Task: estimate the DFT-r2SCAN result for Ac2PtZn3 (Pmm2).
Answer: absorption cross section per unit volume of a small sphere in water from 400 to 700 nm 29 μm²/μm³ and absorption cross section per unit volume of a small sphere in water from 700 to 1350 nm 3.7 μm²/μm³

Q: What does DFT-r2SCAN give for orthorhombic ZnSiN2 (Pna21)?
A: The elastic constant C11 is 394 GPa, the elastic constant C12 is 146 GPa, the elastic constant C13 is 94.7 GPa, the elastic constant C22 is 374 GPa, the elastic constant C23 is 114 GPa and the elastic constant C33 is 452 GPa.

Task: estimate the DFT-HSE06 result for MgScAlO4 (Imma).
Answer: calculated Eg 5.6 eV

Task: estimate the r²SCAN+rVV10 result for Cs2Sn(NH2)6 (P-3).
Answer: calculated minimum vertical band gap in the presence of SOC 3.34 eV